| Formula | Space group | Theory | Remark | Result | expt. |
|---|---|---|---|---|---|
| LuIrIn5 | P4/mmm, no. 123 | DFT (r2SCAN) | - | modulus of rigidity 35 GPa; modulus of elasticity 92 GPa | - |
| Ca4Zr3Ta2F30 | C2/m, no. 12 | PBE0 | - | cell volume per atom 19.9 Å3/atom | - |
| LiMg2AlF8 | Cmm2 | DFT (r2SCAN) | - | crystallographic density Dx 3.16 g/cc; energy relative to competing phases 20 meV per atom; energy of cohesion 5.03 eV per atom | - |
| MnAlSi | P4/nmm, no. 129 | DFT-PBE | - | formation energy from the elements -0.30 eV per atom | - |
| Fr2TiF6 | R-3m, no. 166 | hybrid DFT (HSE06) | - | formation energy from the elements -3.38 eV per atom | - |
| CoMnFeO4 | Imma, no. 74 | r²SCAN+U | - | cell volume per atom 10.8 Å3/atom | - |
| SrNiF4 | Cmc21, no. 36 | r²SCAN+U | - | cell volume per atom 13.4 Å3/atom | - |
| PrCo4B | P6/mmm, no. 191 | DFT-PBE | 4f moments left out | maximum magnetic moment on an individual atom 1.69 μ_B; magnetic polarization J 0.54 T; abs(P(EF)) 70 %; energy gain of the FM state over the most stable alternative spin configuration 24 meV per magnetic atom | saturation moment per atom 0.85 μB (CeCo4B type) |